## m-HfO2, substitutional molybdenum on the hafnium site, N↑ − N↓ equivalent to 2 μB at q = 0 and 3 μB at q = -1
HSE06 + one-dimensional multiphonon theory results
remark: from an extrapolated curve; such values missed their lab check badly, and real capture can be far faster
electron trapping cross-section at room temperature, direct multiphonon mechanism, trap charge 0 before capture: 7.3e-16 cm²
electron trapping cross-section at 150 K, direct multiphonon mechanism, trap charge 0 before capture: 9.6e-16 cm²
electron trapping cross-section at 450 K, direct multiphonon mechanism, trap charge 0 before capture: 6.1e-16 cm²
nonradiative electron capture coefficient at room temperature, direct multiphonon emission, for a center initially in charge state 0: 6.8e-09 cm³/s
Ea of the electron capture cross section around 300 K, defect initially in charge state 0: -0.01 eV